DFT results

compound & symmetry & system & experiment & method & computed largest energy gap near the Fermi level [eV] & computed HOMO-LUMO gap [eV] & total magnetic moment per cell [Bohr magnetons] & maximum local spin moment [Bohr magnetons] \\
\hline
Cu$_2$ZnSiSe$_4$ & #31 & Fe$_{Zn}$ defect, 1-in-4 replacement & undoped Cu2ZnSiSe4 (orthorhombic, wurtzite-derived, Pmn21): band gap = 2.2 eV & DD-RSH-CAM & 2.210 & 2.210 & 4 & 3.739 \\